First-principles data

Formula  Functional  Remark  Result
Pt3Ge(101) (I4/mcm) grown on BeO(0001)A (P63mc)  r²SCAN+rVV10  this method failed a lab check: work of separation  work of separation 0.952 J/m²
AlN(0001)B (P63mc) grown on ZnO(0001)A (P63mc), coincidence cell 3  r²SCAN+rVV10  -  work of separation 4.74 J/m²; shortest distance across 1.81 Å; interface dipole 0.0554 eV
Cmcm ScSi(001) on Fm-3m LiF(100)  r²SCAN+rVV10  this method failed a lab check: work of separation  work of separation 0.432 J/m²
AlN(11-20) (P63mc) grown on Na2PtO2(001) (Immm), coincidence cell 3  r²SCAN+rVV10  -  work of separation 1.14 J/m²; shortest distance across 1.91 Å; interface dipole 2.76 eV
ZnSe(100) (F-43m) grown on ZnAs2(100) (P21/c)  r²SCAN+rVV10  -  work of separation 0.559 J/m²; shortest distance across 2.41 Å; interface dipole 0.676 eV
K3Sb(0001) (P63/mmc) grown on K3Bi(0001) (P63/mmc)  r²SCAN+rVV10  -  work of separation 0.506 J/m²; shortest distance across 3.56 Å; interface dipole -0.0306 eV
TiO2(100) (P42/mnm) grown on Ba2ZrO4(001) (I4/mmm)  r²SCAN+rVV10  -  work of separation 0.428 J/m²; shortest distance across 2.95 Å; interface dipole 1.36 eV
CaS(100) (Fm-3m) grown on OsSb2(010) (Pnnm)  r²SCAN+rVV10  -  work of separation 0.354 J/m²; shortest distance across 3.41 Å; interface dipole -0.363 eV
I4/mmm SnF4(001) on P63/mmc MoSe2(0001)  r²SCAN+rVV10  -  work of separation 0.239 J/m²; shortest distance across 3.09 Å; interface dipole 1.70 eV
MnIr(110) (P4/mmm) grown on Ba2HfS4(110) (I4/mmm)  r²SCAN+rVV10  this method failed a lab check: work of separation  work of separation 1.74 J/m²
AgInS2(101) (I-42d) grown on ScNbO4(010) (P2/c)  r²SCAN+rVV10  -  work of separation 0.547 J/m²; shortest distance across 2.15 Å; interface dipole 0.759 eV
La(001) on Ta2C(0001) (anti-CdI2 structure)  r²SCAN+rVV10  -  work of separation 2.74 J/m²; work of adhesion (at most twice the metal's surface energy) 1.68 J/m²; contact angle 0 degrees; spacing 2.68 Å